Boltzmann equation in r2SCAN gives Zn2Si2SbAs3 (space group C2) a ratio of coherence conductivity κc to total lattice thermal conductivity κL at 300 K (BTE with the r2SCAN functional) of 0.41 %, a r2SCAN Boltzmann-transport lattice thermal conductivity anisotropy (highest/lowest direction) at 300 K of 1.10, a lattice thermal conductivity along the least conductive direction at 300 K (BTE, r2SCAN) of 15.81 W m⁻¹ K⁻¹, a mean fractional phonon linewidth at T = 300 K from r²SCAN Boltzmann transport calculations of 0.53 % and an isotropic average of the lattice thermal conductivity tensor at 300 K (Boltzmann transport, r2SCAN meta-GGA) of 16.52 W m⁻¹ K⁻¹.
Boltzmann equation in r2SCAN gives Zn4TeSe3 (space group R3m) a ratio of coherence conductivity κc to total lattice thermal conductivity κL at 300 K (BTE with the r2SCAN functional) of 1.51 %, a r2SCAN Boltzmann-transport lattice thermal conductivity anisotropy (highest/lowest direction) at 300 K of 1.27, a lattice thermal conductivity along the least conductive direction at 300 K (BTE, r2SCAN) of 9.85 W m⁻¹ K⁻¹, a mean relative phonon linewidth at 300 K (r2SCAN) of 1.0 % and an isotropic average of the lattice thermal conductivity tensor at 300 K (Boltzmann transport, r2SCAN meta-GGA) of 11.61 W m⁻¹ K⁻¹.
Boltzmann equation in r2SCAN+rVV10 predicts that Al₂SnTe (space group I4̄2d, #122) has a ratio of coherence conductivity κc to total lattice thermal conductivity κL at 300 K (BTE with the r2SCAN functional) of 1.00 %, a r2SCAN Boltzmann-transport lattice thermal conductivity anisotropy (highest/lowest direction) at 300 K of 1.16, a lattice thermal conductivity along the least conductive direction at 300 K (BTE, r2SCAN) of 16.60 W m⁻¹ K⁻¹, a mean fractional phonon linewidth at T = 300 K from r²SCAN Boltzmann transport calculations of 0.70 % and a r²SCAN+rVV10 κl,avg at T = 300 K of 18.4 W m⁻¹ K⁻¹.
Boltzmann equation in r2SCAN predicts that AgHg₂AlTe₄ (space group I4̄2m, #121) has a ratio of coherence conductivity κc to total lattice thermal conductivity κL at 300 K (BTE with the r2SCAN functional) of 12.75 %, a r2SCAN Boltzmann-transport lattice thermal conductivity anisotropy (highest/lowest direction) at 300 K of 1.13, a lattice thermal conductivity along the least conductive direction at 300 K (BTE, r2SCAN) of 0.63 W m⁻¹ K⁻¹, a mean fractional phonon linewidth at T = 300 K from r²SCAN Boltzmann transport calculations of 7.18 %, an isotropic average of the lattice thermal conductivity tensor at 300 K (Boltzmann transport, r2SCAN meta-GGA) of 0.68 W m⁻¹ K⁻¹ and a r2SCAN orientationally averaged lattice thermal conductivity κ_lat for 20 nm grains at 300 K of 0.323 W m⁻¹ K⁻¹.